{"formula": "MgCdHgTe3", "sg": "Cm", "case": "Cu substituting for Hg, 1 in 6", "xc": "r2SCAN+SOC", "remark": "doubtful: it includes the strain energy of another functional's geometry", "substitution energy [eV]": 0.76}
{"formula": "BaPdSiGe2", "sg": "I4mm", "case": "In substituting for Ge, 1 in 10", "xc": "HSE06", "remark": "doubtful: it includes the strain energy of another functional's geometry", "substitution energy [eV]": 0.24}
{"formula": "FeCo2NiB4", "sg": "Pm", "case": "Ga substitutional on B (GaB) (site 3 of 4), 1 out of 16", "xc": "PBEsol", "substitution energy [eV]": 2.82}
{"formula": "LiCl2", "sg": "P-1", "case": "Mg substitutional on Li (MgLi), 1 out of 8", "xc": "HSE06", "remark": "doubtful: it includes the strain energy of another functional's geometry", "substitution energy [eV]": -0.92}
{"formula": "NiAs-type magnesium telluride", "sg": "P63/mmc", "case": "As substitutional on Te (AsTe), 1 out of 24", "xc": "r2SCAN", "substitution energy [eV]": 1.73}
{"formula": "Ta2NbW4", "sg": "Cm", "case": "Zr substitutional on Ta (ZrTa) (8-fold site), 1 out of 8", "xc": "r2SCAN", "substitution energy [eV]": 0.92}
{"formula": "thortveitite (scandium disilicate)", "sg": "C2/m", "case": "Zn substitutional on Si (ZnSi), 1 out of 8", "xc": "r2SCAN", "substitution energy [eV]": 9.20}
{"formula": "ScPd5Si", "sg": "P4/mmm", "case": "In substitutional on Si (InSi), 1 out of 4", "xc": "r2SCAN+rVV10", "substitution energy [eV]": 1.96}
{"formula": "Bi2Si3O9", "sg": "P63/m", "case": "K substitutional on Bi (KBi), 1 out of 4", "xc": "AM05", "remark": "doubtful: it includes the strain energy of another functional's geometry", "substitution energy [eV]": 1.95}
{"formula": "AgCu2PS4", "sg": "Pmn21", "case": "Ca substitutional on Ag (CaAg), 1 out of 4", "xc": "vdW-DF2", "remark": "doubtful: it includes the strain energy of another functional's geometry", "substitution energy [eV]": -2.94}
{"formula": "zinc silicate", "sg": "I-42d", "case": "C substitutional on Zn (CZn), 1 out of 8", "xc": "PBEsol", "substitution energy [eV]": 6.63}
{"formula": "Pd4Ag5", "sg": "I4/mmm", "case": "Mg substitutional on Ag (MgAg) (next to 6 Ag and 6 Pd), 1 out of 15", "xc": "LDA", "remark": "doubtful: it includes the strain energy of another functional's geometry", "substitution energy [eV]": -1.65}
{"formula": "L12 VCo3", "case": "Ge substitutional on vanadium (Ge_{V}), 1 out of 8", "xc": "r2SCAN", "substitution energy [eV]": 0.52}
{"formula": "Ba2LaTaO6", "sg": "R-3", "case": "Re substituting for Ta, 1 in 4", "xc": "r2SCAN", "remark": "doubtful", "substitution energy [eV]": 5.65}
{"formula": "ZnIn2SnO6", "sg": "R3", "case": "Bi substitutional on Sn (BiSn), 1 out of 7", "xc": "LDA", "remark": "doubtful: it includes the strain energy of another functional's geometry", "substitution energy [eV]": 2.64}
{"formula": "ZrTiSn2S8", "sg": "P2/m", "case": "As substituting for S (next to 2 Sn and 1 Zr), 1 in 16", "xc": "PET-OMat-S (machine-learned potential)", "remark": "doubtful: it includes the strain energy of another functional's geometry", "substitution energy [eV]": 1.78}
{"formula": "M'-gadolinium tantalate", "case": "vanadium substitutional on Ta, 1 out of 4", "xc": "r2SCAN", "remark": "doubtful: it includes the strain energy of another functional's geometry", "substitution energy [eV]": 2.29}
{"formula": "Zr3SSe3Te2", "sg": "P3m1", "case": "Nb substitutional on Zr (NbZr) (site 3 of 3), 1 out of 12", "xc": "rev-vdW-DF2", "remark": "doubtful: it includes the strain energy of another functional's geometry", "substitution energy [eV]": 2.29}
{"formula": "betaII-lithium iron silicate", "case": "Sb substitutional on Fe (SbFe), 1 out of 4", "xc": "r2SCAN", "substitution energy [eV]": 3.38}
{"formula": "In5GaP2Sb4", "sg": "Pmm2", "case": "Mg substitutional on In (MgIn) (site 4 of 5), 1 out of 10", "xc": "rMS-RPBEl", "remark": "doubtful: it includes the strain energy of another functional's geometry", "substitution energy [eV]": 0.09}
{"formula": "ZrPt5As", "sg": "P4/mmm", "case": "Ga substitutional on As (GaAs), 1 out of 4", "xc": "r2SCAN", "substitution energy [eV]": -1.42}
{"formula": "Ba2CuN2", "sg": "I4/mmm", "case": "Rb substitutional on Ba (RbBa), 1 out of 10", "xc": "r2SCAN+SOC", "substitution energy [eV]": 2.34}
{"formula": "CuInTe2", "sg": "I-42d", "case": "Mn substituting for Cu, 1 in 10", "xc": "PET-OMat-S (machine-learned potential)", "substitution energy [eV]": 0.36}
{"formula": "Ir4Cu3O12", "sg": "Im-3", "case": "Mn substitutional on Cu (MnCu), 1 out of 6", "xc": "r2SCAN", "remark": "doubtful", "substitution energy [eV]": -3.46}